Simulation summary

- (110) tetragonal HfZrMoZn surface [#99], 11.9 Å film: HSE12+SOC calculated band gap 0.00 eV
- Ti$_{2}$NbRu$_{3}$, thin film exposing the (110) face, about 9 Å thick ({110} on the underlying cubic axes): HSE calculated band gap 0.00 eV
- tetragonal MgLaSi$_{2}$ [#141]: vdW-DF calculated band gap 0.00 eV
- AgCu4Al3 [P3m1]: BEEF-vdW calculated band gap 0.00 eV
- Sc4GeO8 [C2/m]: HSEsol calculated band gap 5.13 eV
- (11$\bar{2}$0) hexagonal Mg$_{4}$Pt$_{2}$InAl surface [#187], 9.0 Å film: HSEsol calculated band gap 0.00 eV
- (11$\bar{2}$0) trigonal HfTaSi$_{2}$C$_{4}$ surface [#156], 4.9 Å film: HSE calculated band gap 0.00 eV
- Sc5Ru4In [P4/mmm]: optB88-vdW calculated band gap 0.00 eV